Simulation summary

[HISS] monoclinic hafnium dioxide, As_O defect, O site with Hf coordination number 3 and average bond distance 2.08 Å, supercell moment 0 μB for charge +5, 1 μB for charge +4, metastable atomic arrangement for charge +4 (remark: it has rearranged away from the named sites; one charge is never the lowest (negative U); such values missed their lab check): FWHM at 0 K of the luminescence from electron capture by a centre of charge +5 = 0.42 eV
[r2SCAN] diamond cubic elemental silicon (Fd-3m), Al_Si-V_Si associate, net magnetization 2 μB (q = -1), 1 μB (q = -2) (remark: the spin is unsure; it has rearranged away from the named sites; such values missed their lab check): 0 K emission peak width (FWHM) for capture of a VBM hole by the -2 charge state = 0.07 eV
[DD-r2SCAN] wurtzite gallium(III) nitride (P6_3mc), Ge_N defect, total magnetic moment 0 μB for q = +5 and 1 μB for q = +4, metastable configuration at q = +5 (remark: it has rearranged away from the named sites; the same atoms are lower as another defect; one charge is never the lowest (negative U); an unsure charge correction; such values missed their lab check): FWHM at 0 K of the luminescence from electron capture by a centre of charge +5 = 0.40 eV
[DD-r2SCAN] 4H-carborundum (P6_3mc), F_C-V_Si associate, hexagonal (h) Si site and quasicubic (k) C site, spin moment 2 μB (q = +1) and 1 μB (q = 0), metastable at q = 0 (remark: such values missed their lab check): FWHM at 0 K of the luminescence from electron capture by a centre of charge +1 = 0.40 eV, 0 K emission peak width (FWHM) for capture of a VBM hole by the 0 charge state = 0.38 eV
[DD-r2SCAN] beta-Si3N4 (P63/m), Zr on Si's site, net spin 0 μB at charge 0 and 1 μB at charge -1 (remark: such values missed their lab check): FWHM at 0 K of the luminescence from electron capture by a centre of charge 0 = 0.51 eV, 0 K emission peak width (FWHM) for capture of a VBM hole by the -1 charge state = 0.58 eV
[HSE06] α-quartz silicon dioxide, Ir_Si defect, total magnetic moment 1 μB for q = -2 and 2 μB for q = -3, metastable configuration at q = -2 (remark: the spin is unsure; a lower electronic state was found; an unsure charge correction; such values missed their lab check): 0 K emission peak width (FWHM) for capture of a VBM hole by the -3 charge state = 0.58 eV
[HSE06] α-Al2O3 (R-3c), interstitial Ir, net spin 0 μB at charge +1 and 1 μB at charge 0 (remark: one charge is never the lowest (negative U); such values missed their lab check): 0 K emission peak width (FWHM) for capture of a VBM hole by the 0 charge state = 0.65 eV
[HSE06] zinc blende gallium(III) arsenide, Ni_Ga defect, net magnetization 2 μB (q = -1), 1 μB (q = -2) (remark: such values missed their lab check): 0 K emission peak width (FWHM) for capture of a VBM hole by the -2 charge state = 0.12 eV